Calculated properties

PBEsol predicts that NiPdPt2Mn6 in P4mm (remark: doubtful) has a volume of 13.1 Å³ per atom.
PBEsol gives the In2SbSe(110) surface in P4/mmm (8.9 Å thick film) (remark: doubtful) a work function of 4.30 eV.
PBEsol predicts that substitutional sulfur on the selenium site in GaCuMg2Se4 in I-42m (1 of 20 replaced) has a substitution energy of -0.35 eV.
PBEsol gives Sn2Ga3RhY3 in P-62m a computed band gap of 0.00 eV.
PET-OMAD-S (machine-learned potential) predicts that Al3Ga2In2N7 in Cm has a volume of 12.0 Å³ per atom.
PBEsol gives a neutral Sn-on-Ge antisite (site 1 of 5) in Sn2Ge5Si in Pmm2 (32-atom cell, from the pure elements) a defect formation energy of 0.20 eV.
CAM-B3LYP predicts that Cs2I3Br in Cm has a bulk modulus of 6 GPa.
HSE06 gives Pd4TiZr2Sb4 in I-42m an energy of formation of -0.88 eV per atom.